Crystal, Space group, Theory, Formation energy [eV/atom], observed
C22H26Cd2N8O18, No. 2, r²SCAN+rVV10, -0.5, -
Hg1 O4 Rb2 Te1, No. 82, r²SCAN+rVV10, -1.2, -
Br3 Cl2 I1 K6, No. 12, r²SCAN+rVV10, -2.0, -
Cl4 Cu1 La1, No. 141, r²SCAN+rVV10, -2.0, -
C1 Si2 W2 Y1, No. 123, DFT (r2SCAN), -0.4, -
CmSb3O9, Cmcm, DFT (r2SCAN), -1.9, -
Ag1 Ba1 Si2, No. 63, DFT (r2SCAN), -0.3, -
Co4 Fe1, No. 166, DFT (r2SCAN), -0.1, -
Ni2 P1 Sr1, No. 166, DFT (r2SCAN), -0.6, -
La2 Sc1 Se5 Zn1, No. 36, DFT (r2SCAN), -1.9, -
C5H5CuIN3O, C2/c, r²SCAN+rVV10, -0.2, -
PuAl4, Imma, DFT (r2SCAN), -0.3, formation enthalpy = -181 kJ/mol
Mg1 Ni1 Zr1, No. 63, DFT (r2SCAN), -0.3, -
Br10 N5 P5, No. 2, r²SCAN+rVV10, -0.4, -
Co1 La2 O6 Rh1, No. 12, r²SCAN+U, -2.5, -
LaPd3Ge2, C2/m, DFT (r2SCAN), -0.8, -
C8H24AlGe2P, No. 2, r²SCAN+rVV10, -0.2, -
Cu2FeO2(BO3), P21/c, r²SCAN+U, -1.6, -
Al2 Au8 Y1, No. 12, DFT (r2SCAN), -0.4, -
B1 Pd5 Sc1, No. 123, DFT (r2SCAN), -0.6, -
Ta1 W1, No. 65, DFT (r2SCAN), -0.1, -
Ba5 La1 Si6, No. 62, DFT (r2SCAN), -0.6, -
Au2 B1 Pd6, No. 225, DFT (r2SCAN), -0.2, -
O1 Rb2 S2 Zn2, No. 12, DFT (r2SCAN), -1.3, -
Co2 Ni1 Si1, No. 119, DFT (r2SCAN), -0.2, -
Mg2UNb3N6, C2/m, DFT (r2SCAN), -1.4, -
In3 Ni1 Pt2 Y3, No. 189, DFT (r2SCAN), -1.0, -
Fr1 Mg1 P1, No. 129, r²SCAN+rVV10, -0.8, -
In2 Pt3, No. 194, DFT (r2SCAN), -0.6, -
Cu4 Rh1 Zr1, No. 216, DFT (r2SCAN), -0.3, -
C8H12Cl4N4Sn, No. 14, r²SCAN+rVV10, -0.2, -
alpha-AgVO3, No. 15, DFT (r2SCAN), -1.8, -